Computed values

DFT-r2SCAN run on cubic Y₂O₃ (No. 206), migration of the tin interstitial, path: the lowest for long-range travel, charge +4 (remark: not checked against measurements) finished: Em = 1.78 eV, pressure derivative of the migration barrier, dE_m/dP = 7.9 Å^3, strain derivative of the migration barrier for biaxial strain in the (001) plane (tensile positive), minimum over orientations = -307 meV/%, rate of change of the diffusion barrier with equibiaxial tensile strain in the (001) plane, highest value over orientations = 75 meV/%, lower limit over orientations of the slope of hopping barrier versus tensile strain, uniaxial loading along [110] = -222 meV/%, (∂Em/∂ε)_max over orientations, uniaxial stress along [110], tension positive = 125 meV/%
DFT-r2SCAN run on In-Zn-O in the amorphous phase (In:Zn at. ratio 2:1), In atom (bonded to 5 O; 3.33 Å from the defect) at interstitial H (charge -1; as H on metal; nearest metals Zn at 1.7 Å, In at 2.0 Å, Zn at 2.5 Å, In at 3.1 Å and In at 3.3 Å) (remark: not checked against measurements; a learned potential made the glass; usually not the lowest form at this charge; includes a lasting rearrangement of the glass; without the cell's charged background, about 0.2 eV higher per unit of positive charge; with the core hole its sign may differ) finished: initial-state In 1s binding energy relative to the average for indium in the defect-free film = -0.27 eV, In 1s BE shift (initial state only, same atom, defective minus pristine) = -0.02 eV
optB88-vdW//rev-vdW-DF2 run on reaction Ru(EtCp)2* + H* → Ru(EtCp)* + EtCpH* on Al/Ru-terminated RuAl(110), EtCpH: 1-ethylcyclopentadiene (remark: this method puts whole depositions too far uphill) finished: reaction energy relative to isolated adsorbed species, without coadsorbate interactions = -1.41 eV
DFT-r2SCAN run on bcc Mo Σ3 (112)[11̄0] symmetric tilt grain boundary containing Y solute, area per solute atom of 0.73 nm² (remark: not checked against measurements) finished: free-surface segregation energy, ΔE_seg^FS, relative to substitutional solute in bulk Mo, for the lowest-energy site on either fracture surface (negative = segregation favored) = -3.01 eV
RPBE//rev-vdW-DF2 run on AlF2I adsorbed on Al-terminated NiAl(100) (remark: the same calculation in rev-vdW-DF2 missed its lab check) finished: E_ads (negative if bound) = -2.12 eV, formation energy taking Al(s), HF(g), HI(g) and H₂(g) as the reference states = -5.36 eV
transition-state theory on RPBE//r2SCAN+rVV10 run on fluorinated monoclinic ZrO2(-111), with 18.0 F per nm², ligand transfer F* + SiCl3(CH3) → Cl* + SiFCl2(CH3), which hands Cl to a top Zr atom (originally bonded to 5 F and 3 O), 1.33 nm² cell (remark: r2SCAN+rVV10 missed its lab check on barriers; a higher saddle may lie on the way; the starting site has a lower form; the surface is metastable, as it has a lower form) finished: log10 of the pseudo-first-order rate constant in s⁻¹ per free site, from the gas at 1 Torr and 150 °C = -27.1, log10 of the pseudo-first-order rate constant in s⁻¹ per free site, from the gas at 1 Torr and 250 °C = -21.8, log10 of the pseudo-first-order rate constant in s⁻¹ per free site, from the gas at 1 Torr and 350 °C = -18.3
HSE06 ΔSCF on r2SCAN+rVV10 geometries run on unpassivated germanium (100) in the p(2×2) tilted-dimer structure, Si atom (bonded to H and 3 C) of intact adsorbed SiHMe3, surface concentration Γ = 0.78 nm⁻² (remark: its lab check passed, but had no case like this) finished: binding energy Eb of the silicon 2p3/2 level with respect to the vacuum level of the surface without adsorbates (calibrated to one measured line) = 105.63 eV
ωB97M-V//ωB97X-D3(BJ) run on gas-phase formation of InH₃ and HF from InH₂F and H₂ by protonolysis (remark: this method missed its lab check on activation energies) finished: enthalpy of activation at 298 K (singlet pathway, from separated reactants) = 76.4 kJ/mol
r2SCAN-D4//ωB97X-D3(BJ) run on intermediate of the gas-phase silylation Ni(CH2CHCH2)Cp + Si2Cl6 → Ni(SiCl3)Cp + SiCl3CH2CHCH2, singlet spin state, its reacting bonds limited to the old nickel–carbon and the new nickel–silicon (remark: not checked against measurements) finished: relative enthalpy ΔH at 298 K (isolated reactants taken as zero) = -37.8 kJ/mol
HSE06 on r2SCAN+rVV10 geometries run on polar Pca2₁ ZrO₂ with cation-site fractions of 3.12% Ge and 3.12% Ce, stress-free, single Zr₃₀GeCeO₆₄ special quasirandom structure, collective polarization reversal through the nonpolar tetragonal intermediate finished: calculated VBM–CBM gap (at the transition state) = 4.11 eV
DFT-r2SCAN run on monoclinic HfO₂, defect pair of hafnium-site tantalum and hafnium-site barium, q = -1 finished: Bader charge of one O atom 1.3 Å from the defect center = -1.24 e, Bader charge of one O atom 1.5 Å from the defect center = -1.22 e, Bader charge of one O atom 2.4 Å from the defect center = -1.26 e, Bader charge of one O atom 2.6 Å from the defect center = -1.35 e, Bader charge of one O atom 2.9 Å from the defect center = -1.27 e, Bader charge of one O atom 3.0 Å from the defect center = -1.33 e
r2SCAN+rVV10 run on α-quartz SiO2(10-10) with 7.6 vicinal silanols per nm², after replacing 5.3 OH per nm² by F, 1.31 nm² cell (remark: from a provisional projection) finished: ICOHP(F-Si), mean for added F bonded to 1 Si = -9.17 eV, mean F-Si bond order (ICOBI) for added F bonded to 1 Si = 0.68
rev-vdW-DF2 run on solid Fe(C8H7F3NOS)2(OtBu) (C8H7F3NOS has SMILES Cc1nc(C=C([O-])C(F)(F)F)sc1C), molecular crystal, space group P1̄, Z = 2 in the primitive cell (remark: this method missed its lab check on differences between like compounds; melting and decomposition are ignored; this method overstates metal-organics' vapor pressures, on average over tenfold; a very soft mode may overstate the entropy and pressure; this functional's sublimation energies depend on the pseudopotentials) finished: log10(p_vap/Pa) at 25 °C = -10.6, log10(p_vap/Pa) at 175 °C = -0.3, log10(p_vap/Pa) at 225 °C = 1.8, log10(p_vap/Pa) at 275 °C = 3.4, temperature giving 1 Torr saturation vapor pressure over the solid = 508 K
DFT-HSE06 run on 4H-SiC (No. 186), silicon-site rhenium, 4H polytype, charge +2, spin 1/2, on the quasi-cubic site of Si, about C1 symmetry, nucleus: Si with 4 C at 1.86 to 1.93 Å, 3.11 Å from the atom with the most spin (remark: the isotropic part lacks core polarization) finished: ²⁹Si isotropic hyperfine coupling constant = -31.2 MHz, anisotropic ²⁹Si hyperfine constant b (A∥ = a + 2b) = -2.86 MHz
DFT-r2SCAN run on amorphous Al2O3 between TaN(001) electrodes with 4.8 more O per nm², O atom (bonded to 1 Ta at 1.86 Å and 1 Al at 1.91 Å with an angle of 109°; bonded to the added Ta; 4.1 Å into the amorphous Al2O3 from the electrode's outer plane) at Ta on Al's site (2.4 Å into the amorphous Al2O3 from the electrode's outer plane) in a stack (remark: one small model of the interface; the stack has a lower, rebuilt form) finished: ground-state Bader charge of O = -1.36 e, number of extra electrons on the core-ionised atom in bands within approximately 1 eV of the Fermi level = 0.01
DD-PBE0 on HSE06 geometries run on zircon-type ZrSiO₄, oxygen-site nitrogen, charge +2, spin 1/2, about C1 symmetry, nucleus: N with 1 O at 1.40 Å, 1 Si at 1.83 Å and 1 Zr at 2.21 Å, part of the defect and with the most spin (remark: a lower, rearranged state exists) finished: a_iso(¹⁴N) = 39.0 MHz, axial part b of the ¹⁴N hyperfine interaction (A∥ = a_iso + 2b) = 42.5 MHz, ¹⁴N nuclear quadrupole coupling constant = -6.56 MHz, atomic spin population (Voronoi partitioning) = 0.805 electrons
r2SCAN+rVV10 run on ZrN(100), starting from the clean surface, with 2.4 N per nm² each exchanged for 3 Cl, cell area 0.84 nm² finished: number of back bonds broken in the simulation cell = 0
DFT-HSE06 run on hexagonal La2O3 (P-3m1), Y on La's site next to a vacancy of O, charge -1, spin 1/2, on the O site with 6 La at a mean 2.73 Å, about C1 symmetry, nucleus: Y with 6 O at 2.22 to 3.05 Å, part of the defect, 5.19 Å from the atom with the most spin (remark: this charge is never the stable one; the defect's images may have set the spin's place; the isotropic part lacks core polarization) finished: isotropic hyperfine constant a of yttrium-89 = -1.85 MHz, axial component b of the ⁸⁹Y hyperfine tensor (where A∥ = a + 2b) = -0.99 MHz
RPBE on r2SCAN geometries run on Nb interstitial in a-TiB₂, largest interstitial voids as initial sites, relaxed, arithmetic mean over sites (remark: the same calculation in r2SCAN missed its lab check; a learned potential made the glass; the glass settled further at some sites; an estimate, as the glass settled further at some sites; single hops understate the barrier to diffusion) finished: saddle-point energy of the lowest-barrier hop relative to bulk Nb = 1.57 eV
PBEsol ΔSCF on HSE06 geometries run on Si₃N₄/Al₀.₂₅Ga₀.₇₅N stack with interfaces on the polar Al₀.₂₅Ga₀.₇₅N faces, Ga atom (bonded to 3 N at 1.96 to 1.98 Å; 1.9 Å from the defect's centre; 5.8 Å into the Al0.25Ga0.75N from the interface at the metal face (0001) of Al0.25Ga0.75N) at an N vacancy (charge +1; 5.8 Å into the Al0.25Ga0.75N from the interface at the N face (000-1) of Al0.25Ga0.75N) in a stack (remark: atoms' shifts narrowly missed their lab check; one small model of the interface) finished: Ga 2p binding energy minus its average over interior sites of the Al₀.₂₅Ga₀.₇₅N without the defect = 0.28 eV, initial-state Ga 2p CLS vs. the mean line of the defect-free Al₀.₂₅Ga₀.₇₅N interior = 0.63 eV, screening contribution to the Ga 2p core-level shift, referenced to the average inside the Al₀.₂₅Ga₀.₇₅N without the defect = -0.35 eV
RPBE//rev-vdW-DF2 run on reaction (Cp)* → cyclo[CCHCHCHCH]* + H* on Si-terminated MnP-type RhSi(011) (axes b < a < c) precovered with 12.6 Si per nm², A = 1.58 nm² (remark: not checked against measurements; the surface itself rearranges; the search may have missed a lower arrangement of the layer) finished: reaction energy relative to isolated adsorbed species, without coadsorbate interactions = -0.31 eV
HSE06 ΔSCF on r2SCAN geometries run on Ga-Zn-O in the amorphous phase (Ga:Zn at. ratio 5:1), O atom (of a hydroxyl; neighbours Ga at 1.88 Å (which has 4 O), Ga at 1.91 Å (5 O); H at 0.997 Å; 1.0 Å from the defect) at interstitial H (charge +1; as a hydroxyl; nearest metals Ga at 2.5 Å, Ga at 2.6 Å, Ga at 2.6 Å, Ga at 2.7 Å and Ga at 3.3 Å) (remark: a learned potential made the glass; includes a lasting rearrangement of the glass; without the cell's charged background, about 0.2 eV higher per unit of positive charge) finished: O 1s core-level binding energy shift relative to the O average in the defect-free film = 1.05 eV
HSE06 ΔSCF on r2SCAN geometries run on a-In₂O₃, In atom (neighbours O at 2.08, 2.17, 2.17 and 2.34 Å; H at 1.76 Å; nearest metal In at 2.99 Å; 1.76 Å from the defect) at an O vacancy with one H 2.1 Å away (charge -1; as H on metal; the missing O was bonded to 3 In; the metals nearest to the vacant site are In at 1.6 Å, In at 1.8 Å, In at 2.1 Å, In at 3.6 Å and In at 3.8 Å) (remark: not checked against measurements; a learned potential made the glass; it may ionize in a larger cell; metals trap two of the electrons, and in HSE06 such forms are almost never as stable as charge +1; without the cell's charged background, about 0.2 eV higher per unit of positive charge) finished: In 3d core-level binding energy shift relative to the In average in the defect-free film = -0.05 eV
TASK on r2SCAN geometries run on α-Ga₂O₃ (R-3c) doped with Hf on 3.12% of the Ga sites (1.3×10²¹ cm⁻³), neutral dopants in a periodic supercell, undoped r2SCAN lattice parameters, without SOC (remark: the same calculation in HSE06 missed its lab check) finished: calculated bandgap shift of the undoped host with the same number of added electrons and a uniform compensating background = -0.036 eV, m*_opt (undoped host + jellium, same electron concentration) = 0.445 m_e, unscreened ħω_p (undoped host, same electron count, jellium background) = 2.00 eV